{"formula": "Co-for-Ti substitution at the (101) twin interface in TiSi2 with the C54 structure", "case": "area per solute 0.80 nm², axis convention a < b < c", "xc": "RPBE", "remark": "not checked against measurements", "minimum segregation energy over all sites, relative to a substitutional site in bulk TiSi2 (negative if bound) [eV]": -0.11}
{"formula": "O adsorbed at 14.4 per nm² on H-terminated Ge(111) (one H on each top Ge)", "case": "reaction H2O(g) → O(surface) + H2(g), surface area of 1.25 nm² per cell", "xc": "HSE06//r2SCAN+rVV10", "remark": "r2SCAN+rVV10 missed its lab check on metals; a rebuilt layer, which a real surface needn't reach", "coverage-averaged reaction energy, 0 → this coverage [eV]": 0.21}
{"formula": "4H-SiC", "sg": "P63mc", "case": "Fe_{Si}, polytype 4H, Si h-site, defect charge +2, spin 2S = 2, no carrier-phonon scattering, N_def = 1×10²⁰ cm⁻³, orientational average", "xc": "HSE06 (partly with r2SCAN force constants) + T-matrix and Boltzmann transport", "remark": "the same calculation in r2SCAN missed its lab check on dopants that give free carriers; the defect's scattering is probably a little low; leaves out scattering by the defect's spin or reorientation; from a small supercell, whose images affect the defect strongly", "suppression of the phonon thermal conductivity at 300 K [%]": 52, "additional thermal resistivity at 300 K [m K/kW]": 2.3}
{"formula": "a-InGaZnO (In:Ga:Zn = 1:4:1)", "case": "O atom (bonded to 2 Ga and 1 Zn; 3.84 Å from the defect) at an O vacancy holding one H (charge +1; as H on metal; the missing O was bonded to 1 In and 2 Ga; nearest metals Ga at 1.8 Å, Ga at 1.9 Å, In at 2.4 Å, Ga at 3.2 Å and Ga at 3.5 Å)", "xc": "HSE06 on r2SCAN geometries", "remark": "such values missed their lab check; a learned potential made the glass", "NQCC C_Q for ¹⁷O [MHz]": 5.28}
{"formula": "gaseous RhHBrCl(CO)2", "xc": "ωB97X-D3(BJ)", "dipole moment μ [D]": 0.33}
{"formula": "HfO2/SiO2 on Si(001)", "case": "Si atom (bonded to 3 O at 1.60 to 1.80 Å and 1 Hf at 3.02 Å; 1.2 Å from the defect's centre; 0.3 Å into the amorphous HfO2 from the SiO2/HfO2 interface nearest the channel's upper face) at an O vacancy (charge 0; 0.1 Å into the amorphous SiO2 from the SiO2/HfO2 interface nearest the channel's upper face) in a stack", "xc": "r2SCAN ΔSCF on HSE06 geometries", "remark": "atoms' shifts narrowly missed their lab check; one small model of the interface; a final state kept from drawing electrons into an empty level; the frozen core made Si's shifts 12% too large in test molecules", "E_B(Si 2p, with defect) − E_B(Si 2p, same atom without defect) [eV]": -1.06}
{"formula": "monoclinic HfO2", "case": "N_{O}–Cu_{i} complex, charge -1, spin 1/2, on the O site with 4 Hf at a mean 2.20 Å, about C1 symmetry, nucleus: Hf with 7 O at 2.07 to 2.29 Å and 1 Cu at 2.68 Å, 2.68 Å from the atom with the most spin", "xc": "DD-PBE0 on HSE06 geometries", "remark": "this charge is never the stable one", "local spin population from Voronoi analysis [electrons]": 0.164}
{"formula": "cubic BN", "sg": "F-43m", "case": "C_{N}–Mg_{B} complex, most favourable atomic arrangement for each defect charge", "xc": "r²SCAN", "remark": "not checked against measurements", "algebraically smallest eigenvalue of P_ij, the elastic dipole tensor, in the -1 charge state with E_F at the valence-band edge (positive if the crystal expands) [eV]": 23.8, "intermediate principal component of the defect elastic dipole in charge state -1, Fermi energy at the valence-band maximum, positive for a defect that expands the host [eV]": 31.3, "largest principal elastic dipole component, q = -1, Fermi level referenced to and set at the VBM (positive sign for lattice dilation) [eV]": 31.3}
{"formula": "Zr at an Cu site in a-Cu50Ta50", "case": "avg. over sites", "xc": "r²SCAN", "remark": "not checked against measurements; a learned potential made the glass; only 2 sites gave a value", "E_sub with μ_Zr and μ_Cu set to the bulk elements [eV]": 0.69}
{"formula": "2H-AlN", "case": "Zn_{Al}, charge +1, spin 1, about Cs symmetry, nucleus: Zn with 4 N at 1.92 to 2.15 Å, part of the defect, 2.12 Å from the atom with the most spin", "xc": "r2SCAN on HSE06 geometries", "remark": "the isotropic part lacks core polarization", "⁶⁷Zn Fermi contact parameter a [MHz]": -50.9, "⁶⁷Zn anisotropic hyperfine constant b (A∥ = a + 2b) [MHz]": -1.67}
{"formula": "V_O with 2 added H near the a-SiO2/a-InGaZnO4 interface", "case": "6.3 Å into the a-InGaZnO4 from interface 2", "xc": "r²SCAN", "remark": "one site in one model; the passivant doesn't stay bonded at the defect; its depth differs with its charge; this method missed its lab check", "bond length O-H (q = +4) [Å]": 0.995, "harmonic O-H stretch wavenumber, charge state +4 [cm⁻¹]": 3140, "anharmonic O-H stretch LVM frequency, charge state +4 [cm⁻¹]": 2765, "harmonic O–D stretching frequency, charge state +4 [cm⁻¹]": 2286, "anharmonic fundamental O–²H stretch wavenumber, charge state +4 [cm⁻¹]": 2092}
{"formula": "free-standing ZrO2 slab (parent phase: polar orthorhombic Pca21, orientation: (111), cation layers: 6)", "case": "polar c axis, OH⁻ groups added to the positive face and H⁺ ions to the negative face, 1 of each per 46 Å² surface cell", "xc": "r2SCAN+rVV10", "remark": "not checked against measurements", "average bond length in cation layer 1 from the positive polar surface [Å]": 2.149, "average bond length in cation layer 2 from the positive polar surface [Å]": 2.148, "average bond length in cation layer 3 from the positive polar surface [Å]": 2.149, "average bond length in cation layer 4 from the positive polar surface [Å]": 2.147, "average bond length in cation layer 5 from the positive polar surface [Å]": 2.147, "average bond length in cation layer 6 from the positive polar surface [Å]": 2.124}
{"formula": "isolated Pd adatom at a close-packed step edge of Cu(100)", "xc": "RPBE", "E_step − E_terrace (adatom at the lower step edge) [eV]": -0.345}
{"formula": "OH-terminated MgO(111) (initial bridging hydroxyl density 13.1 nm⁻²) with 9.8 OH/nm² exchanged for Cl", "case": "surface area of 0.92 nm² per cell", "xc": "RPBE//r2SCAN+rVV10", "remark": "a rebuilt layer, which a real surface needn't reach", "shift of the vacuum level from the unmodified surface, relative to the potential deep in the slab [eV]": 3.19}
{"formula": "gaseous SiCl4(NHMe2)", "case": "name: tetrachloro(dimethylamine)silicon", "xc": "CCSD(T)//ωB97X-D3(BJ)", "remark": "not checked against measurements", "ionization energy without geometry relaxation [eV]": 10.39, "IP_ad (cation is a complex of weakly interacting fragments) [eV]": 8.13, "adiabatic electron affinity (EA_a) [eV]": 0.65, "first VDE of the corresponding monoanion [eV]": 2.16}
{"formula": "clean Mo(110)", "case": "band of the C-H stretch of CH3 bonded to three Mo (the lower in wavenumber of 2 such; one mode per cell) at the reacting site after the step Pt(MeCp)Me3 → Pt(MeCp)Me2* + Me*, in-plane cell area of 1.1 nm²", "xc": "r2SCAN+rVV10", "remark": "such values missed their lab check in r2SCAN+rVV10; other bonds also changed, which the equation doesn't show; the product may have lower forms", "band position (harmonic approximation) [cm⁻¹]": 2665, "band position with Morse anharmonic correction [cm⁻¹]": 2516, "harmonic frequency of the deuterated isotopologue (D replacing H) [cm⁻¹]": 1925}
{"formula": "reactant complex of the gas-phase abstraction TaH3Cp2 + O → TaH2Cp2 + OH", "case": "in the S = 1 spin state", "xc": "PBE0-D3(BJ)//ωB97X-D3(BJ)", "remark": "not checked against measurements; strong spin-orbit coupling is left out", "relative enthalpy ΔH at 298 K (isolated reactants taken as zero) [kJ/mol]": -40.6}
{"formula": "gaseous V(NtBu)F3", "case": "name: (tert-butylimido)trifluorovanadium", "xc": "binary-encounter-Bethe (BEB) theory on Hartree-Fock orbitals with an ωB97M-V threshold", "remark": "not checked against measurements; its ionization threshold is unsure", "σ_ion (total, electron impact, 100 eV) [Å²]": 16.6, "σ_ion (total, electron impact, 200 eV) [Å²]": 14.3, "σ_ion (total, electron impact, 500 eV) [Å²]": 8.98, "σ_ion (total, electron impact, 1000 eV) [Å²]": 5.60}
{"formula": "clean Ni(111)", "case": "surface Ni atom (bonded to 9 Ni, and to Mo of the adsorbate; 0.2 Å below the adsorbate-free surface's top heavy atom) beside the adsorbed product of the step MoCl5 → MoCl4* + Cl*, surface coverage 1.20 nm⁻²", "xc": "PBEsol ΔSCF on r2SCAN+rVV10 geometries", "remark": "its lab check passed, but had no case like this; its calibration, in a metal, may not carry over; the product may have lower forms; about the mean of a spin-split line", "Ni 2p3/2 core-level binding energy (CLBE, Fermi-level reference, aligned to one measured peak) [eV]": 852.49}
{"formula": "hydroxylated α-Al2O3(0001), with 15.3 bridging OH per nm²", "case": "surface O atom (bonded to H and 2 Al, and to Co of the adsorbate; donating an H bond to O; 0.1 Å above the adsorbate-free surface's top heavy atom; one of 2 alike) beside the adsorbed product of the step O-H* + CoCp2 → O-Co(C5H5)* + CpH, coverage 0.73 per nm²", "xc": "r2SCAN+rVV10", "remark": "the program warned about the relaxation's electronic state; the product may have lower forms", "d(O–H) [Å]": 0.97, "smallest bond length d(O–Al) [Å]": 1.83, "max. O-Al bond distance [Å]": 2.02, "bond length between surface O and adsorbate Co [Å]": 2.22, "length of the hydrogen bond donated to oxygen, measured between H and the acceptor [Å]": 1.97}
{"formula": "(0001) face of beta-Si3N4 carrying 6.0 NH2 sites and 6.0 NH sites per nm²", "case": "band of the antisymmetric N-H stretch of weakly hydrogen-bonded NH2 bonded to Hf and Si (one mode per cell) at the reacting site after the step N-H* + HfCl4 → N-HfCl3* + HCl, in-plane cell area of 1.5 nm²", "xc": "PBEsol", "remark": "such values missed their lab check in r2SCAN+rVV10; the product may have lower forms", "band position (harmonic approximation) [cm⁻¹]": 3452}
{"formula": "amorphous ternary oxide containing indium and gallium in a mole ratio of 1 to 5", "case": "O atom (bonded to 3 Ga; 2.78 Å from the defect) at an O vacancy (charge 0; the missing O was bonded to 1 In and 2 Ga; nearest metals Ga at 1.4 Å, In at 1.7 Å, Ga at 2.6 Å, Ga at 3.5 Å and Ga at 3.5 Å)", "xc": "r²SCAN", "remark": "not checked against measurements; a learned potential made the glass; includes a lasting rearrangement of the glass; with the core hole its sign may differ", "initial-state O 1s binding energy relative to the average for oxygen in the defect-free film [eV]": -0.45, "O 1s BE shift (initial state only, same atom, defective minus pristine) [eV]": -0.65}
{"formula": "surface reaction of adsorbed MoOCl4 with adsorbed H, giving adsorbed MoOCl3 and HCl, on Si-terminated tetragonal MoSi2(112) carrying 7.3 pre-adsorbed H per nm²", "case": "in-plane cell area 1.24 nm²", "xc": "r2SCAN+rVV10//rev-vdW-DF2", "remark": "the same calculation in rev-vdW-DF2 missed its lab check on clean surfaces' barriers; the layer rearranges into a higher form than its reference, and a lower one may exist; the surface itself rearranges; the barrier may be too low, as DFT didn't follow the whole path; DFT didn't follow the whole path; further bonds break past the saddle", "barrier height from the separately adsorbed reactants [eV]": 2.06}
{"formula": "NH3-assisted hydrolysis of the Si–N bond in the silicon nitride cluster model Si(NH2)(OH)2-N(SiH3)2 in aqueous solution", "case": "with 3 extra explicit water molecules and 1 M etchant, via an associative route", "xc": "LC-ωPBE-D3(BJ)/SMD//B3LYP-D4", "remark": "this method missed its lab check", "ΔG of the reactant complex vs. separated reactants (25 °C) [kJ/mol]": 10.8, "Gibbs free energy difference ΔG at 25 °C of transition state 1 (Si-O formation accompanied by H transfer) with respect to the sum of the isolated reactants [kJ/mol]": 53.4, "relative Gibbs energy of intermediate 1 (adduct, 25 °C, separated reactants = 0) [kJ/mol]": 49.3, "ΔG of TS2 vs. separated reactants (H transfer, 25 °C) [kJ/mol]": 61.2, "Gibbs free energy change from the separated reactants to the second intermediate, an adduct, at 25 °C [kJ/mol]": 6.6, "Gibbs energy ΔG at 25 °C of the third intermediate (an adduct) referenced to infinitely separated reactants [kJ/mol]": 59.5}
{"formula": "interstitial H near the interface of ZrO2/SiO2 on Si(001)", "case": "interface 2 (first one between SiO2 and ZrO2), 2.4 Å into a-ZrO2, bonded to 1 O (charge +1) or 2 Zr (charge -1)", "xc": "HSE06", "remark": "one site in one model; the H stays a proton, with its electrons on the stack's own atoms", "net spin polarization N↑ − N↓ in charge state 0 [Bohr magnetons]": 1, "minimum bond length at the H atom (H–O bond), charge state 0 [Å]": 0.961, "q_IAO(H), charge state 0 [e]": 0.39, "maximum on-site spin moment from Hirshfeld partitioning, on Zr, charge state 0 [Bohr magnetons]": 0.38}
{"formula": "α-cristobalite SiO2(101) with 4.9 single silanols per nm²", "case": "reaction O-SiH2I* + H2O → O-SiH2(OH)* + HI (co-reactant's ligand exchange; following O-H* + SiH2I2 → O-SiH2I* + HI; the grafted Si is bonded to one O of the surface), 1.63 nm² cell", "xc": "transition-state theory on rev-vdW-DF2//r2SCAN+rVV10", "remark": "r2SCAN+rVV10 missed its lab check on barriers", "log₁₀ of the first-order rate constant for reaction from the adsorbed state, in s⁻¹, at 300 °C": 6.6, "log₁₀ of the first-order rate constant for reaction from the adsorbed state, in s⁻¹, at 400 °C": 7.4}
{"formula": "cubic ZrN", "sg": "Fm-3m", "case": "Cu on Zr's site at the coherent twin boundary through the cations on (111)", "xc": "r²SCAN", "Bader charge on Cu at the site closest to the fault plane [e]": 0.54, "nearest-neighbour distance of Cu at the site closest to the fault plane [Å]": 2.131, "QTAIM charge of Cu at a site remote from the fault [e]": 0.62, "shortest interatomic distance to Cu at a site far from the fault [Å]": 2.104, "relaxation volume far from the fault [Å3]": -1.4}
{"formula": "clean Ag(111)", "case": "ordered monolayer of the carboxylic acid C7H5F9O2 (R-COOH → RCOO* + ½ H2, R = 1H,1H,2H,2H-perfluorohexyl), Γ = 2.78 molecules nm⁻², 1/cell", "xc": "r2SCAN+rVV10 on rev-vdW-DF2 geometries", "remark": "this kind of calculation missed its lab check; such changes were mostly too negative", "work function shift ΔΦ on coating [eV]": 1.23}
{"formula": "near-interfacial O_i defect in the a-HfO2/single-layer MoS2 heterostructure", "case": "0.1 Å into the monolayer MoS2 from interface 1, bonded to 1 S at charge 0, bonded to 1 H + 1 Hf at charge -2, Fermi level at the VBM of monolayer MoS2, against O2 molecules", "xc": "r2SCAN+rVV10", "remark": "one site in one model; the defect moves or rebonds away from this site; not checked against measurements", "ΔH_f (q = -2) [eV]": 1.48}
{"formula": "(111) surface of diamond covered with hydrogen except at the reaction site", "case": "reaction SiH2(g) → SiH2* (addition to dangling bonds; the Si atom bridges the two sites) at two neighbouring top atoms (bare C and bare C), A = 0.88 nm² per surface cell", "xc": "r2SCAN+rVV10", "R_Si–C (product, shorter of two bonds formed) [Å]": 1.99, "R_Si–C (product, longer of two bonds formed) [Å]": 1.99}
{"formula": "aqueous conversion of [Hg(NO3)(OH)(H2O)2] (distorted seesaw, singlet, ligand bound by 1 O) to [Hg(NO3)(OH)(H2O)] (T-shaped, singlet, ligand bound by 1 O)", "case": "balanced by liquid water; ligand, in any protonation state: nitrate", "xc": "LC-ωPBE-D3(BJ)/SMD//B3LYP-D4 with no outer waters", "remark": "not checked against measurements", "standard ΔG at 25 °C [kJ/mol]": -7.7}
{"formula": "orthorhombic Mo2C", "sg": "Pbcn", "case": "Ti_{i}", "xc": "r²SCAN", "net Bader charge of titanium [e]": 1.14, "local magnetic moment on Ti [Bohr magnetons]": 0, "V_rel [Å3]": 14.1, "shortest titanium-carbon distance [Å]": 2.26, "shortest titanium-molybdenum distance [Å]": 2.33}